Calculated properties

compound; case; method; remark; result
amorphous SiO2 with 4.1 OH per nm²; "C atom (in C8H25N4Sn; bonded to 3 H and N; one of 8 alike) of reacted Sn(NMe2)4 (turned into C8H25N4Sn (with H from the slab, on O)), coverage 0.69 per nm²"; r2SCAN+rVV10; "one small patch, and a learned potential made the glass; the surface is metastable, as it has a lower form; other products may be lower"; "C-H bond length (min) 1.09 Å; max. C-H bond distance 1.10 Å; bond distance R(C–N) 1.44 Å; height along the surface normal, measured from the adsorbate-free slab's topmost heavy atom 3.8 Å"
clean (0001) surface of ruthenium; C atom (bonded to 3 H and C) of intact adsorbed BuOH, coverage = 0.99/nm2; r2SCAN+rVV10; -; "C-H bond length (min) 1.09 Å; max. C-H bond distance 1.10 Å; d_C-C 1.52 Å; height along the surface normal, measured from the adsorbate-free slab's topmost heavy atom 3.4 Å"